Simulation summary

crystal	space group	case	method	result
CoAl3O6	R3	-	r2SCAN+U	magnetization M 0.00 μB/atom
Ti2Ge3	Cmce	-	DFT (r2SCAN)	volume 16.8 Å^3/atom
antiperovskite Cr3GaN	-	double counting: following, bands: pbesol, kelvin: 600	PBEsol+DMFT at 600 K, paramagnetic	DMFT bandgap E_g in the PM phase 0.0 eV; correlation-induced mass enhancement calculated with DMFT 1.62; Sommerfeld constant per formula unit calculated within DMFT 19.5 mJ/(mol K²); DMFT long-time local moment along one axis in the paramagnetic state, maximum over sites 0.60 μB; maximum DMFT instantaneous local moment √⟨m_z²⟩ 2.083 μB
ScV2O6	Cm	-	r2SCAN+U	maximum magnetic moment on an individual atom 0.70 μB; J_s 0.00 T; min(E_non-FM) − E_FM -19 meV per magnetic atom
Ti8AlC4(310) surface	I4/m	-	DFT (r2SCAN)	surface energy 2.21 J/m2
Mn3Fe5(201) surface	Cmmm	-	DFT (r2SCAN)	surface energy 2.31 J/m2
L10 CoPt(101) surface	-	-	DFT (r2SCAN)	surface energy 1.83 J/m2
LiMo2O4	Imma	-	r2SCAN+U	rigidity modulus 45 GPa; Young's modulus 115 GPa
BaSrSiS4	P21/m	-	r2SCAN+rVV10	B_0 39 GPa
Nb3GaC2	P63/mmc	-	DFT (r2SCAN)	magnetization M 0.00 μB/atom
Ba2CaI6	P21/c	-	r2SCAN+rVV10	magnetization M 0.00 μB/atom
ScPdBi	P63/mmc	-	DFT (r2SCAN)	volume 21.2 Å^3/atom
Gd3ScO6	Ia-3	-	DFT (r2SCAN)	maximum magnetic moment on an individual atom 6.85 μB; J_s 0.00 T; min(E_non-FM) − E_FM -5 meV per magnetic atom
Ti2VIn(110) surface	Fm-3m	-	DFT (r2SCAN)	surface energy 1.67 J/m2
Cs2SiO2S	C2/m	-	r2SCAN+rVV10	magnetization M 0.00 μB/atom
BiInTe	P3m1	-	r2SCAN+rVV10	magnetization M 0.00 μB/atom